Calculated properties

- LaMg4Cu2 (space group Cmmm): r2SCAN DOS(EF) 0.58 per eV per atom
- TiTa3Nb (space group C2/m): r2SCAN DOS(EF) 1.34 per eV per atom
- Ca2Ni2Ga (space group C2/c): r2SCAN DOS(EF) 0.39 per eV per atom
- Sr2Au3Sn4Bi (space group P-4m2): r2SCAN DOS(EF) 0.35 per eV per atom
- Y8As3PS3 (space group R-3m): r2SCAN DOS(EF) 0.44 per eV per atom
- HfTi2Zn9 (space group R-3m): r2SCAN DOS(EF) 0.37 per eV per atom
- BaNi2In9 (space group P6/mmm): r2SCAN DOS(EF) 0.41 per eV per atom
- Ce2AgO2S2 (space group P-3m1): r2SCAN DOS(EF) 0.68 per eV per atom
- Hf2Ni4ZnIn (space group P-3m1): r2SCAN DOS(EF) 0.69 per eV per atom
- Dy3InN (space group Pm-3m): r2SCAN DOS(EF) 0.36 per eV per atom
- La2Pd4InSb3 (space group P-4m2): r2SCAN DOS(EF) 0.38 per eV per atom
- Sr2Au7Ge (space group P-4m2): r2SCAN DOS(EF) 0.32 per eV per atom
- Ca2Pt4CuP3 (space group P-4m2): r2SCAN DOS(EF) 0.41 per eV per atom
- YMn9Si4 (space group I4/mcm): r2SCAN DOS(EF) 0.57 per eV per atom
- Zr5Rh2In4 (space group Pbam): r2SCAN DOS(EF) 0.27 per eV per atom
- SrYAg2 (space group Amm2): r2SCAN DOS(EF) 0.60 per eV per atom
- A15 V3Ge (space group Pm-3n): r2SCAN DOS(EF) 1.31 per eV per atom
- Ca2Pt2Ge3 (space group Cmcm): r2SCAN DOS(EF) 0.27 per eV per atom
- Lu3Os4Si13 (space group Pm-3n): r2SCAN DOS(EF) 0.25 per eV per atom
- Sr2Au2Sn3 (space group Cmcm): r2SCAN DOS(EF) 0.34 per eV per atom
- CaNiBN (space group P4/nmm): r2SCAN DOS(EF) 0.12 per eV per atom
- YZnSi (space group I41md): r2SCAN DOS(EF) 0.38 per eV per atom
- GaTh5Se4 (space group I4/m): r²SCAN+rVV10 DOS(EF) 0.59 per eV per atom
- MnRhIr2 (space group P4/mmm): r2SCAN DOS(EF) 0.94 per eV per atom